DFT results

Task: estimate the r2SCAN+rVV10 result for tetragonal MgSb2 in I4_122 (temperature: 300).
Answer: r2SCAN Boltzmann-transport lattice thermal conductivity κl along the best-conducting direction at 300 K 4.25 W m⁻¹ K⁻¹, average LTC at 300 K excluding isotope scattering, from r2SCAN Boltzmann transport calculations 3.52 W m⁻¹ K⁻¹, 4-phonon to total scattering rate ratio for heat-carrying modes (phonon BTE, r2SCAN, 300 K) 11.0 %, mean free path above which phonons carry half of the heat at 300 K (Boltzmann transport, r²SCAN) 53.0 nm, κL along a at 300 K (BTE, r2SCAN) 3.10 W m⁻¹ K⁻¹ and κ_lat,b (300 K, BTE, r2SCAN) 3.10 W m⁻¹ K⁻¹

Q: What does DFT (r2SCAN) give for ZnRh2O4 spinel (temperature: 300)?
A: The r2SCAN Boltzmann-transport lattice thermal conductivity κl along the best-conducting direction at 300 K is 52.62 W m⁻¹ K⁻¹, the average LTC at 300 K excluding isotope scattering, from r2SCAN Boltzmann transport calculations is 54.85 W m⁻¹ K⁻¹, the 4-phonon to total scattering rate ratio for heat-carrying modes (phonon BTE, r2SCAN, 300 K) is 6.2 %, the mean free path above which phonons carry half of the heat at 300 K (Boltzmann transport, r²SCAN) is 180.5 nm, the κL along a at 300 K (BTE, r2SCAN) is 52.62 W m⁻¹ K⁻¹ and the κ_lat,b (300 K, BTE, r2SCAN) is 52.62 W m⁻¹ K⁻¹.

Task: estimate the DFT (r2SCAN) result for BeAlAsTe in Pmn21.
Answer: r2SCAN Boltzmann-transport lattice thermal conductivity κl along the best-conducting direction at 300 K 49.47 W m⁻¹ K⁻¹

Task: estimate the DFT (r2SCAN) result for cooperite (PtS) (temperature: 300).
Answer: r2SCAN Boltzmann-transport lattice thermal conductivity κl along the best-conducting direction at 300 K 75.79 W m⁻¹ K⁻¹, average LTC at 300 K excluding isotope scattering, from r2SCAN Boltzmann transport calculations 78.63 W m⁻¹ K⁻¹, 4-phonon to total scattering rate ratio for heat-carrying modes (phonon BTE, r2SCAN, 300 K) 9.1 %, mean free path above which phonons carry half of the heat at 300 K (Boltzmann transport, r²SCAN) 185.8 nm, κL along a at 300 K (BTE, r2SCAN) 75.79 W m⁻¹ K⁻¹ and κ_lat,b (300 K, BTE, r2SCAN) 75.79 W m⁻¹ K⁻¹

Task: estimate the DFT (r2SCAN) result for ilmenite-type ZnGeO3 in R-3 (temperature: 300, grain: 20).
Answer: r2SCAN Boltzmann-transport lattice thermal conductivity κl along the best-conducting direction at 300 K 11.28 W m⁻¹ K⁻¹, average LTC at 300 K excluding isotope scattering, from r2SCAN Boltzmann transport calculations 10.24 W m⁻¹ K⁻¹, 4-phonon to total scattering rate ratio for heat-carrying modes (phonon BTE, r2SCAN, 300 K) 9.6 %, mean free path above which phonons carry half of the heat at 300 K (Boltzmann transport, r²SCAN) 49.4 nm, κL along a at 300 K (BTE, r2SCAN) 11.28 W m⁻¹ K⁻¹ and κ_lat,b (300 K, BTE, r2SCAN) 11.28 W m⁻¹ K⁻¹

Q: What does r2SCAN+rVV10 give for monoclinic Cs3AsTe3 in P2_1/c?
A: The r2SCAN Boltzmann-transport lattice thermal conductivity κl along the best-conducting direction at 300 K is 0.27 W m⁻¹ K⁻¹.

Q: What does r2SCAN+rVV10 give for hexagonal WMo3S8 in P6_3/mmc?
A: The r2SCAN Boltzmann-transport lattice thermal conductivity κl along the best-conducting direction at 300 K is 63.59 W m⁻¹ K⁻¹.

Task: estimate the DFT (r2SCAN) result for beta-LuBO3.
Answer: r2SCAN Boltzmann-transport lattice thermal conductivity κl along the best-conducting direction at 300 K 9.40 W m⁻¹ K⁻¹

Q: What does r2SCAN+rVV10 give for tetragonal Al2SiSe in I-42d (temperature: 300, grain: 20)?
A: The r2SCAN Boltzmann-transport lattice thermal conductivity κl along the best-conducting direction at 300 K is 19.09 W m⁻¹ K⁻¹, the average LTC at 300 K excluding isotope scattering, from r2SCAN Boltzmann transport calculations is 19.53 W m⁻¹ K⁻¹, the 4-phonon to total scattering rate ratio for heat-carrying modes (phonon BTE, r2SCAN, 300 K) is 7.5 %, the mean free path above which phonons carry half of the heat at 300 K (Boltzmann transport, r²SCAN) is 121.1 nm, the κL along a at 300 K (BTE, r2SCAN) is 19.09 W m⁻¹ K⁻¹ and the κ_lat,b (300 K, BTE, r2SCAN) is 19.09 W m⁻¹ K⁻¹.

Task: estimate the DFT (r2SCAN) result for cubic CdSe in Pm-3n (temperature: 300).
Answer: r2SCAN Boltzmann-transport lattice thermal conductivity κl along the best-conducting direction at 300 K 1.71 W m⁻¹ K⁻¹, average LTC at 300 K excluding isotope scattering, from r2SCAN Boltzmann transport calculations 1.72 W m⁻¹ K⁻¹, Γ_4ph/Γ_total of heat-carrying phonons (r2SCAN, 300 K) 28 %, mean free path above which phonons carry half of the heat at 300 K (Boltzmann transport, r²SCAN) 20.3 nm, κL along a at 300 K (BTE, r2SCAN) 1.71 W m⁻¹ K⁻¹ and κ_lat,b (300 K, BTE, r2SCAN) 1.71 W m⁻¹ K⁻¹
Experiment gives CdSe (hexagonal, point group 6mm, P63mc) a thermal conductivity of 6.2 W/(m K) (single crystal, in the basal plane, 293 K).

Task: estimate the r2SCAN+rVV10 result for monoclinic MgCdZnAs2 in P2_1/m.
Answer: r2SCAN Boltzmann-transport lattice thermal conductivity κl along the best-conducting direction at 300 K 1.53 W m⁻¹ K⁻¹

Task: estimate the r2SCAN+rVV10 result for hexagonal Sr2Pr3As4Br in P6_3/mmc (temperature: 300) (remark: without scattering by electrons).
Answer: r2SCAN Boltzmann-transport lattice thermal conductivity κl along the best-conducting direction at 300 K 4.41 W m⁻¹ K⁻¹, average LTC at 300 K excluding isotope scattering, from r2SCAN Boltzmann transport calculations 3.41 W m⁻¹ K⁻¹, κL along a at 300 K (BTE, r2SCAN) 4.41 W m⁻¹ K⁻¹, κ_lat,b (300 K, BTE, r2SCAN) 4.41 W m⁻¹ K⁻¹ and r2SCAN BTE lattice thermal conductivity along c at 300 K 1.33 W m⁻¹ K⁻¹

Task: estimate the DFT (r2SCAN) result for monoclinic LaScSi2O4N2 in C2/c (temperature: 300).
Answer: r2SCAN Boltzmann-transport lattice thermal conductivity κl along the best-conducting direction at 300 K 10.05 W m⁻¹ K⁻¹, average LTC at 300 K excluding isotope scattering, from r2SCAN Boltzmann transport calculations 8.26 W m⁻¹ K⁻¹, 4-phonon to total scattering rate ratio for heat-carrying modes (phonon BTE, r2SCAN, 300 K) 2.5 %, mean free path above which phonons carry half of the heat at 300 K (Boltzmann transport, r²SCAN) 57.5 nm, κL along a at 300 K (BTE, r2SCAN) 7.88 W m⁻¹ K⁻¹ and κ_lat,b (300 K, BTE, r2SCAN) 6.79 W m⁻¹ K⁻¹

Q: What does DFT (r2SCAN) give for half-Heusler HfIrSb (temperature: 300)?
A: The r2SCAN Boltzmann-transport lattice thermal conductivity κl along the best-conducting direction at 300 K is 22.33 W m⁻¹ K⁻¹, the average LTC at 300 K excluding isotope scattering, from r2SCAN Boltzmann transport calculations is 22.82 W m⁻¹ K⁻¹, the 4-phonon to total scattering rate ratio for heat-carrying modes (phonon BTE, r2SCAN, 300 K) is 7.1 %, the mean free path above which phonons carry half of the heat at 300 K (Boltzmann transport, r²SCAN) is 55.1 nm, the κL along a at 300 K (BTE, r2SCAN) is 22.33 W m⁻¹ K⁻¹ and the κ_lat,b (300 K, BTE, r2SCAN) is 22.33 W m⁻¹ K⁻¹.

Q: What does r2SCAN+rVV10 give for LiIn3GaP3TeS in Imm2 (temperature: 300)?
A: The r2SCAN Boltzmann-transport lattice thermal conductivity κl along the best-conducting direction at 300 K is 15.34 W m⁻¹ K⁻¹, the average LTC at 300 K excluding isotope scattering, from r2SCAN Boltzmann transport calculations is 11.19 W m⁻¹ K⁻¹, the 4-phonon to total scattering rate ratio for heat-carrying modes (phonon BTE, r2SCAN, 300 K) is 21.9 %, the mean free path above which phonons carry half of the heat at 300 K (Boltzmann transport, r²SCAN) is 72.7 nm, the κL along a at 300 K (BTE, r2SCAN) is 14.29 W m⁻¹ K⁻¹ and the κ_lat,b (300 K, BTE, r2SCAN) is 15.34 W m⁻¹ K⁻¹.

Q: What does r2SCAN+rVV10 give for rhombohedral SrCaSe2 in R-3m (temperature: 300, grain: 20)?
A: The r2SCAN Boltzmann-transport lattice thermal conductivity κl along the best-conducting direction at 300 K is 9.98 W m⁻¹ K⁻¹, the average LTC at 300 K excluding isotope scattering, from r2SCAN Boltzmann transport calculations is 10.35 W m⁻¹ K⁻¹, the 4-phonon to total scattering rate ratio for heat-carrying modes (phonon BTE, r2SCAN, 300 K) is 13.0 %, the mean free path above which phonons carry half of the heat at 300 K (Boltzmann transport, r²SCAN) is 28.8 nm, the κL along a at 300 K (BTE, r2SCAN) is 9.59 W m⁻¹ K⁻¹ and the κ_lat,b (300 K, BTE, r2SCAN) is 9.59 W m⁻¹ K⁻¹.

Task: estimate the r2SCAN+rVV10 result for triclinic Tl2PdAs4Se6S2 in P-1.
Answer: r2SCAN Boltzmann-transport lattice thermal conductivity κl along the best-conducting direction at 300 K 0.67 W m⁻¹ K⁻¹

Q: What does DFT (r2SCAN) give for orthorhombic Y2VO5 in Pnma (temperature: 300) (remark: without scattering by spins)?
A: The r2SCAN Boltzmann-transport lattice thermal conductivity κl along the best-conducting direction at 300 K is 11.06 W m⁻¹ K⁻¹, the average LTC at 300 K excluding isotope scattering, from r2SCAN Boltzmann transport calculations is 8.03 W m⁻¹ K⁻¹, the κL along a at 300 K (BTE, r2SCAN) is 6.09 W m⁻¹ K⁻¹, the κ_lat,b (300 K, BTE, r2SCAN) is 11.06 W m⁻¹ K⁻¹ and the r2SCAN BTE lattice thermal conductivity along c at 300 K is 6.89 W m⁻¹ K⁻¹.

Q: What does DFT (r2SCAN) give for orthorhombic AlSiCN in Pmn2_1 (temperature: 300, grain: 20)?
A: The r2SCAN Boltzmann-transport lattice thermal conductivity κl along the best-conducting direction at 300 K is 294.85 W m⁻¹ K⁻¹, the average LTC at 300 K excluding isotope scattering, from r2SCAN Boltzmann transport calculations is 261.68 W m⁻¹ K⁻¹, the 4-phonon to total scattering rate ratio for heat-carrying modes (phonon BTE, r2SCAN, 300 K) is 1.5 %, the mean free path above which phonons carry half of the heat at 300 K (Boltzmann transport, r²SCAN) is 457.3 nm, the κL along a at 300 K (BTE, r2SCAN) is 294.85 W m⁻¹ K⁻¹ and the κ_lat,b (300 K, BTE, r2SCAN) is 235.44 W m⁻¹ K⁻¹.

Task: estimate the DFT (r2SCAN) result for orthorhombic MgAl2SiAs4 in Cmcm.
Answer: r2SCAN Boltzmann-transport lattice thermal conductivity κl along the best-conducting direction at 300 K 15.59 W m⁻¹ K⁻¹

Q: What does r2SCAN+rVV10 give for tetragonal CuIn3P2Te2 in P-4m2?
A: The r2SCAN Boltzmann-transport lattice thermal conductivity κl along the best-conducting direction at 300 K is 12.46 W m⁻¹ K⁻¹.

Task: estimate the r2SCAN+rVV10 result for Cs2W3Mo3Te3Se3 in P-6 (temperature: 300).
Answer: r2SCAN Boltzmann-transport lattice thermal conductivity κl along the best-conducting direction at 300 K 5.06 W m⁻¹ K⁻¹, average LTC at 300 K excluding isotope scattering, from r2SCAN Boltzmann transport calculations 2.04 W m⁻¹ K⁻¹, 4-phonon to total scattering rate ratio for heat-carrying modes (phonon BTE, r2SCAN, 300 K) 9.9 %, mean free path above which phonons carry half of the heat at 300 K (Boltzmann transport, r²SCAN) 17.5 nm, κL along a at 300 K (BTE, r2SCAN) 0.42 W m⁻¹ K⁻¹ and κ_lat,b (300 K, BTE, r2SCAN) 0.42 W m⁻¹ K⁻¹

Task: estimate the DFT (r2SCAN) result for Pt2TiO6 in Pnnm.
Answer: r2SCAN Boltzmann-transport lattice thermal conductivity κl along the best-conducting direction at 300 K 27.09 W m⁻¹ K⁻¹

Task: estimate the r2SCAN+rVV10 result for monoclinic ZnGaSnAs3 in Cm (temperature: 300).
Answer: r2SCAN Boltzmann-transport lattice thermal conductivity κl along the best-conducting direction at 300 K 21.86 W m⁻¹ K⁻¹, average LTC at 300 K excluding isotope scattering, from r2SCAN Boltzmann transport calculations 19.81 W m⁻¹ K⁻¹, 4-phonon to total scattering rate ratio for heat-carrying modes (phonon BTE, r2SCAN, 300 K) 10.0 %, mean free path above which phonons carry half of the heat at 300 K (Boltzmann transport, r²SCAN) 246.3 nm, κL along a at 300 K (BTE, r2SCAN) 18.49 W m⁻¹ K⁻¹ and κ_lat,b (300 K, BTE, r2SCAN) 21.86 W m⁻¹ K⁻¹

Q: What does DFT (r2SCAN) give for sulvanite-type Cu3NbTe4 (temperature: 300)?
A: The r2SCAN Boltzmann-transport lattice thermal conductivity κl along the best-conducting direction at 300 K is 5.05 W m⁻¹ K⁻¹, the average LTC at 300 K excluding isotope scattering, from r2SCAN Boltzmann transport calculations is 5.13 W m⁻¹ K⁻¹, the 4-phonon to total scattering rate ratio for heat-carrying modes (phonon BTE, r2SCAN, 300 K) is 9.0 %, the mean free path above which phonons carry half of the heat at 300 K (Boltzmann transport, r²SCAN) is 83.2 nm, the κL along a at 300 K (BTE, r2SCAN) is 5.05 W m⁻¹ K⁻¹ and the κ_lat,b (300 K, BTE, r2SCAN) is 5.05 W m⁻¹ K⁻¹.

Q: What does r2SCAN+rVV10 give for tetragonal Sr4Ga8Ge15 in I-42m?
A: The r2SCAN Boltzmann-transport lattice thermal conductivity κl along the best-conducting direction at 300 K is 1.22 W m⁻¹ K⁻¹.

Q: What does r2SCAN+rVV10 give for orthorhombic ScAsSe3 in Pnma (temperature: 300)?
A: The r2SCAN Boltzmann-transport lattice thermal conductivity κl along the best-conducting direction at 300 K is 7.84 W m⁻¹ K⁻¹, the average LTC at 300 K excluding isotope scattering, from r2SCAN Boltzmann transport calculations is 4.01 W m⁻¹ K⁻¹, the 4-phonon to total scattering rate ratio for heat-carrying modes (phonon BTE, r2SCAN, 300 K) is 4.8 %, the mean free path above which phonons carry half of the heat at 300 K (Boltzmann transport, r²SCAN) is 43.2 nm, the κL along a at 300 K (BTE, r2SCAN) is 2.45 W m⁻¹ K⁻¹ and the κ_lat,b (300 K, BTE, r2SCAN) is 7.84 W m⁻¹ K⁻¹.

Task: estimate the DFT (r2SCAN) result for tetragonal KMgAs in P4/nmm (temperature: 300).
Answer: r2SCAN Boltzmann-transport lattice thermal conductivity κl along the best-conducting direction at 300 K 5.86 W m⁻¹ K⁻¹, average LTC at 300 K excluding isotope scattering, from r2SCAN Boltzmann transport calculations 4.62 W m⁻¹ K⁻¹, 4-phonon to total scattering rate ratio for heat-carrying modes (phonon BTE, r2SCAN, 300 K) 12.3 %, mean free path above which phonons carry half of the heat at 300 K (Boltzmann transport, r²SCAN) 22.4 nm, κL along a at 300 K (BTE, r2SCAN) 5.86 W m⁻¹ K⁻¹ and κ_lat,b (300 K, BTE, r2SCAN) 5.86 W m⁻¹ K⁻¹

Task: estimate the DFT (r2SCAN) result for monoclinic Ta2O5 in C2/m (temperature: 300).
Answer: r2SCAN Boltzmann-transport lattice thermal conductivity κl along the best-conducting direction at 300 K 17.56 W m⁻¹ K⁻¹, average LTC at 300 K excluding isotope scattering, from r2SCAN Boltzmann transport calculations 11.06 W m⁻¹ K⁻¹, 4-phonon to total scattering rate ratio for heat-carrying modes (phonon BTE, r2SCAN, 300 K) 11.3 %, mean free path above which phonons carry half of the heat at 300 K (Boltzmann transport, r²SCAN) 16.3 nm, κL along a at 300 K (BTE, r2SCAN) 6.47 W m⁻¹ K⁻¹ and κ_lat,b (300 K, BTE, r2SCAN) 9.14 W m⁻¹ K⁻¹
When Ta2O5 (phase not stated) is measured, the thermal conductivity is 0.12 W/(m K) (cross-plane, 0.5-2.0 um sputtered film on silicon).

Q: What does DFT (r2SCAN) give for orthorhombic CdAsP in I2_12_12_1 (temperature: 300)?
A: The r2SCAN Boltzmann-transport lattice thermal conductivity κl along the best-conducting direction at 300 K is 5.59 W m⁻¹ K⁻¹, the average LTC at 300 K excluding isotope scattering, from r2SCAN Boltzmann transport calculations is 4.28 W m⁻¹ K⁻¹, the 4-phonon to total scattering rate ratio for heat-carrying modes (phonon BTE, r2SCAN, 300 K) is 7.6 %, the mean free path above which phonons carry half of the heat at 300 K (Boltzmann transport, r²SCAN) is 72.4 nm, the κL along a at 300 K (BTE, r2SCAN) is 3.83 W m⁻¹ K⁻¹ and the κ_lat,b (300 K, BTE, r2SCAN) is 3.29 W m⁻¹ K⁻¹.

Task: estimate the DFT (r2SCAN) result for monoclinic GeSi8As7 in P2/m.
Answer: r2SCAN Boltzmann-transport lattice thermal conductivity κl along the best-conducting direction at 300 K 52.17 W m⁻¹ K⁻¹

Task: estimate the DFT (r2SCAN) result for orthorhombic CaCuVO4(OH) in P2_12_12_1 (temperature: 300) (remark: without scattering by spins).
Answer: r2SCAN Boltzmann-transport lattice thermal conductivity κl along the best-conducting direction at 300 K 2.75 W m⁻¹ K⁻¹, average LTC at 300 K excluding isotope scattering, from r2SCAN Boltzmann transport calculations 2.24 W m⁻¹ K⁻¹, κL along a at 300 K (BTE, r2SCAN) 2.27 W m⁻¹ K⁻¹, κ_lat,b (300 K, BTE, r2SCAN) 2.75 W m⁻¹ K⁻¹ and r2SCAN BTE lattice thermal conductivity along c at 300 K 1.66 W m⁻¹ K⁻¹